Computed values

According to optB88-vdW, a neutral B-on-C antisite (next to 2 C and 2 N) in BC2N (Pmm2) (32-atom cell, from the pure elements) (remark: doubtful: it includes the strain energy of another functional's geometry) has a ΔEf of -1.2 eV. At the GGA-PBE level, a neutral interstitial O atom (O_i) in Zr3PtS8 (No. 166) (24-site supercell, all Δμ = 0 relative to the elemental phases) shows a ΔEf of 2.4 eV. At the GGA-PBE level, a neutral Si vacancy in TiSiC2 (P3m1) (36-atom cell, from the pure elements) shows a ΔEf of 7.0 eV. According to GGA-PBE, a neutral Ge antisite on the Si site (GeSi) in SnSi2Ge3 (No. 119) (30-site supercell, all Δμ = 0 relative to the elemental phases) (remark: doubtful: it includes the strain energy of another functional's geometry) has a ΔEf of 0.0 eV. According to r2SCAN+rVV10, a neutral N vacancy (site 5 of 5) in Al2B3N5 (Cm) (30-atom cell, from the pure elements) (remark: doubtful: it includes the strain energy of another functional's geometry) has a ΔEf of 6.6 eV. At the GGA-PBEsol level, a neutral Se-site vacancy (VSe) in ordered ZnSe0.5Te0.25S0.25 (No. 121) (32-site supercell, all Δμ = 0 relative to the elemental phases) shows a ΔEf of 3.5 eV. At the SevenNet-l3i5 (machine-learned potential) level, a neutral Pb-on-Ge antisite (next to 3 Ge and 1 Si) in PbSiGe2 (P3m1) (36-atom cell, from the pure elements) shows a ΔEf of 0.5 eV. At the LDA level, a neutral Ta vacancy in ZrTa2C3 (P-3m1) (24-atom cell, from the pure elements) (remark: doubtful: it includes the strain energy of another functional's geometry) shows a ΔEf of 6.5 eV. According to WC, a neutral P interstitial in SrLa2P2Cl2 (Cc) (28-atom cell, from the pure elements) (remark: doubtful: it includes the strain energy of another functional's geometry) has a ΔEf of 1.4 eV. According to vdW-DF-C09, a neutral Zn vacancy (site 1 of 5) in CdZn5S5Se (P3m1) (36-atom cell, from the pure elements) (remark: doubtful: it includes the strain energy of another functional's geometry) has a ΔEf of 4.0 eV. According to PBE+D3(BJ), a neutral Sn antisite on the Si site (SnSi) in ordered Sn0.5Ge0.25Si0.25 (No. 160) (28-site supercell, all Δμ = 0 relative to the elemental phases) (remark: doubtful: it includes the strain energy of another functional's geometry) has a ΔEf of -0.1 eV. According to r²SCAN, a neutral Al antisite on the Hf site (AlHf) in HfAl3 (No. 12) (supercell of 32 atoms, under hafnium-rich conditions) has a ΔEf of 3.0 eV.